With HSE06@PBE, we obtain for beta-germanium nitride (#176) a theoretical lowest direct bandgap of 3.640 eV.